Calculated properties

According to ωB97M-V without VV10//ωB97X-D3(BJ), gaseous GeCl3(OCH2CF3) (name: trichloro(2,2,2-trifluoroethoxy)germane) has an electric dipole moment of 1.66 D.
According to scalar-relativistic r2SCAN, an isolated pair of neutral W and Hg atoms (lowest electronic state found, positive if the Hg end is positive) has a dipole moment at R = 2.8 Å of -0.23 D.
According to ωB97M-V without VV10//ωB97X-D3(BJ), gaseous WO2Me (name: methyldioxotungsten) has an electric dipole moment of 4.02 D.
According to ωB97M-V without VV10//ωB97X-D3(BJ), gaseous Ni(OAc)2 (name: bis(acetato)nickel) (remark: a ground state's spin is unsure) has an electric dipole moment of 0.12 D.
At the ωB97M-V without VV10//ωB97X-D3(BJ) level, gaseous XeF (name: xenon monofluoride) shows an electric dipole moment of 2.37 D.
At the ωB97M-V without VV10//ωB97X-D3(BJ) level, gaseous PHBr (name: bromohydridophosphorus) shows an electric dipole moment of 0.90 D.
According to rev-vdW-DF2, gaseous C12H27S3Sb (SMILES CC(C)(C)[S][Sb]([S]C(C)(C)C)[S]C(C)(C)C) (from the crystal with space group P63, 2 formula units per primitive cell, an ordered model of a disordered crystal) has an electric dipole moment of 3.36 D and a mean distance between bonded antimony and sulfur atoms of 2.453 angstrom.
According to ωB97M-V without VV10//ωB97X-D3(BJ), gaseous Ru(C4H6) (name: (butadiene)ruthenium) has an electric dipole moment of 2.31 D.
At the scalar-relativistic r2SCAN level, an isolated pair of neutral C and Sb atoms (lowest electronic state found, positive if the Sb end is positive) shows a dipole moment at R = 1.8 Å of 1.96 D.
According to scalar-relativistic r2SCAN, an isolated neutral Na–V atom pair (lowest electronic state found, positive when V carries the partial positive charge) has a dipole moment at R = 0.45 Å of 2.66 D, a dipole moment at R = 0.5 Å of 2.75 D, a dipole moment at R = 0.6 Å of 2.57 D, a dipole moment at R = 0.7 Å of 1.87 D, a dipole moment at R = 0.8 Å of 0.92 D and a dipole moment at R = 0.9 Å of -0.49 D.
According to scalar-relativistic r2SCAN, an isolated pair of neutral Ar and Ca atoms (lowest electronic state found, positive if the Ca end is positive) has a dipole moment at R = 0.2 Å of 0.55 D, a dipole moment at R = 0.25 Å of -0.58 D, a dipole moment at R = 0.3 Å of -0.16 D, a dipole moment at R = 0.35 Å of 3.71 D, a dipole moment at R = 0.4 Å of 3.56 D and a dipole moment at R = 0.45 Å of 3.32 D.
At the PBE0-D3(BJ) level, gaseous ZnMe(iPr) shows a molecular dipole moment of 0.17 D, a HOMO eigenvalue of -6.54 eV, a calculated E$_{LUMO}$ − E$_{HOMO}$ of 6.22 eV, a zero-point vibrational correction of 335.4 kJ/mol, a standard entropy S° at 298 K of 373 J/(mol K) and a harmonic wavenumber of the strongest infrared band of 3003 cm-1.
At the scalar-relativistic r2SCAN level, an isolated neutral Ar–Rb atom pair (lowest electronic state found, positive when Rb carries the partial positive charge) shows a dipole moment at R = 3 Å of -1.85 D, a dipole moment at R = 3.25 Å of -1.70 D and a dipole moment at R = 3.5 Å of -1.48 D.
According to ωB97M-V without VV10//ωB97X-D3(BJ), gaseous InMe2(NH2) (name: amidodimethylindium) has an electric dipole moment of 0.41 D.
According to PBE0-D3(BJ), gaseous GeCl2 has a molecular dipole moment of 2.10 D, a HOMO eigenvalue of -8.22 eV, a calculated E$_{LUMO}$ − E$_{HOMO}$ of 5.13 eV, a zero-point vibrational correction of 5.6 kJ/mol, a standard entropy S° at 298 K of 296 J/(mol K) and a harmonic wavenumber of the strongest infrared band of 380 cm-1.
According to ωB97M-V without VV10//ωB97X-D3(BJ), gaseous MoCl2(PMe3)2 (name: dichlorobis(trimethylphosphine)molybdenum) (remark: a ground state's spin is unsure) has an electric dipole moment of 0.01 D.
According to PBE0-D3(BJ), gaseous [GaCl2(OH)]2 has a molecular dipole moment of 0.00 D, a HOMO eigenvalue of -9.32 eV, a calculated E$_{LUMO}$ − E$_{HOMO}$ of 7.51 eV, a zero-point vibrational correction of 93.0 kJ/mol, a standard entropy S° at 298 K of 466 J/(mol K) and a harmonic wavenumber of the strongest infrared band of 930 cm-1.
According to ωB97X-D3(BJ), gaseous CH3N(CH3)CH2CH(CH3)OSiH2SiH3 has an electric dipole moment of 3.01 D.
According to ωB97M-V without VV10//ωB97X-D3(BJ), gaseous [GaH3]2 (name: gallium trihydride dimer) has an electric dipole moment of 0.02 D.
According to scalar-relativistic r2SCAN, an isolated pair of neutral Be and La atoms (lowest electronic state found, positive if the La end is positive) has a dipole moment at R = 0.125 Å of 1.79 D, a dipole moment at R = 0.15 Å of 2.11 D, a dipole moment at R = 0.2 Å of 2.15 D, a dipole moment at R = 0.25 Å of 2.08 D, a dipole moment at R = 0.3 Å of 2.03 D and a dipole moment at R = 0.35 Å of 1.88 D.
According to scalar-relativistic r2SCAN, an isolated neutral As–Cd atom pair (lowest electronic state found, positive when Cd carries the partial positive charge) has a dipole moment at R = 0.3 Å of -1.49 D, a dipole moment at R = 0.35 Å of -0.71 D, a dipole moment at R = 0.4 Å of -2.05 D, a dipole moment at R = 0.45 Å of 1.72 D, a dipole moment at R = 0.5 Å of -2.21 D and a dipole moment at R = 0.6 Å of -3.13 D.
At the scalar-relativistic r2SCAN level, an isolated neutral Si–Cl atom pair (lowest electronic state found, positive when Cl carries the partial positive charge) shows a dipole moment at R = 0.125 Å of -1.15 D, a dipole moment at R = 0.15 Å of -1.65 D, a dipole moment at R = 0.2 Å of -1.02 D, a dipole moment at R = 0.25 Å of 1.56 D, a dipole moment at R = 0.3 Å of 0.90 D and a dipole moment at R = 0.35 Å of 0.69 D.
At the ωB97M-V without VV10//ωB97X-D3(BJ) level, gaseous HCOOMe (name: methyl formate) shows an electric dipole moment of 1.90 D and a rotationally averaged electronic polarisability in the static limit of 5.06 Å³.
According to ωB97X-D3(BJ), gaseous Al(NHSi(NH2)3)(CH3CH(CH3)O)(CH3) has an electric dipole moment of 4.54 D.
At the ωB97X-D3(BJ) level, gaseous IrH(acac)(OH) (acac: acetylacetonate) shows an electric dipole moment of 3.89 D.
At the ωB97X-D3(BJ) level, gaseous quintet NiH2Cl2 (remark: a species has a lower, rearranged form; a species is a high-lying quintet, not what would really form) shows an electric dipole moment of 1.10 D.
According to scalar-relativistic r2SCAN, an isolated pair of neutral H and Ar atoms (lowest electronic state found, positive if the Ar end is positive) has a dipole moment at R = 2 Å of 0.63 D, a dipole moment at R = 2.2 Å of 0.42 D, a dipole moment at R = 2.4 Å of 0.26 D and a dipole moment at R = 2.6 Å of 0.16 D.
According to PBE0-D3(BJ), gaseous BMe(NMe2)2 has a molecular dipole moment of 0.63 D, a HOMO eigenvalue of -5.77 eV, a calculated E$_{LUMO}$ − E$_{HOMO}$ of 5.55 eV, a zero-point vibrational correction of 545.9 kJ/mol, a standard entropy S° at 298 K of 422 J/(mol K) and a harmonic wavenumber of the strongest infrared band of 2989 cm-1.
According to scalar-relativistic r2SCAN, an isolated pair of neutral P and Cl atoms (lowest electronic state found, positive if the Cl end is positive) has a dipole moment at R = 0.45 Å of 0.49 D, a dipole moment at R = 0.5 Å of 0.50 D, a dipole moment at R = 0.6 Å of 0.66 D, a dipole moment at R = 0.7 Å of 0.91 D, a dipole moment at R = 0.8 Å of 2.36 D and a dipole moment at R = 0.9 Å of 2.50 D.
At the scalar-relativistic r2SCAN level, an isolated neutral Sn–W atom pair (lowest electronic state found, positive when W carries the partial positive charge) shows a dipole moment at R = 0.9 Å of 5.36 D, a dipole moment at R = 1 Å of 5.51 D, a dipole moment at R = 1.1 Å of 5.16 D, a dipole moment at R = 1.2 Å of 2.50 D, a dipole moment at R = 1.3 Å of 2.17 D and a dipole moment at R = 1.4 Å of 1.81 D.
At the scalar-relativistic r2SCAN level, an isolated pair of neutral C and Xe atoms (lowest electronic state found, positive if the Xe end is positive) shows a dipole moment at R = 1.6 Å of 4.18 D, a dipole moment at R = 1.8 Å of 3.87 D, a dipole moment at R = 2 Å of 3.44 D, a dipole moment at R = 2.2 Å of 2.96 D and a dipole moment at R = 2.4 Å of 2.49 D.
According to scalar-relativistic r2SCAN, an isolated neutral Kr–Sb atom pair (lowest electronic state found, positive when Sb carries the partial positive charge) has a dipole moment at R = 0.3 Å of -3.11 D, a dipole moment at R = 0.35 Å of -2.32 D, a dipole moment at R = 0.4 Å of 2.87 D, a dipole moment at R = 0.45 Å of -0.28 D, a dipole moment at R = 0.5 Å of -2.06 D and a dipole moment at R = 0.6 Å of -1.71 D.